Computed values

HSE06 ΔSCF on r²SCAN+rVV10 geometries predicts that a C atom (in C6H16NSi; bonded to 3 H and C; one of 2 alike) of the adsorbed product of the step O-H* + SiMe3(NEt2) → O-SiMe2(NEt2)* + CH4 on a-SiO<sub>2</sub> with OH coverage of 4.1 nm⁻² (adsorption density 0.69 nm⁻²) (remark: not checked against measurements; one small patch, and a learned potential made the glass; the surface is metastable, as it has a lower form; the product may have lower forms) has a core-level C 1s binding-energy shift (relative to C bonded to 3 H and C in gaseous SiMe3(NEt2)) of -0.16 eV.